DFT results

When Hf2ScN (space group P6_3/mmc) is calculated with r²SCAN (remark: doubtful: it includes the strain energy of another functional's geometry), the formation energy from the elements is -0.94 eV atom⁻¹.
When Co5Al (space group P-62m) is calculated with r²SCAN (remark: doubtful: it includes the strain energy of another functional's geometry), the formation energy from the elements is -0.09 eV atom⁻¹.
We ran r²SCAN+D3(BJ) on MgAl2P2 (space group P6_3/mmc) and found that its formation energy from the elements is -0.56 eV atom⁻¹.
We ran TM on KHCl2 (space group I4/mcm) (remark: doubtful: it includes the strain energy of another functional's geometry) and found that its formation energy from the elements is -1.32 eV atom⁻¹.